Computed values

Within HSE06, La3NPBi(0 1 0) [No. 11] (8.6 Å thick) is found to have an electron affinity of 2.20 eV. Within LDA, Ti4MoBi(0 1 0) [No. 12] (6.8 Å thick) (remark: doubtful: it includes the strain energy of another functional's geometry) is found to have a surface energy of 2.07 J/m2.